First-principles data

Calculations on an ordered monolayer of the amine C12H27N (R-NH2 → RNH2*, R = dodecyl) on bare monoclinic ZrO2(001) (2.48 molecules per nm², 2 per cell) with optB88-vdW on rev-vdW-DF2 geometries (remark: not checked against measurements; the surface may rebuild to a lower form; includes a rearrangement of the surface) yield a reaction energy per molecule (from the uncoated surface and the gas, negative if favourable) of -2.83 eV.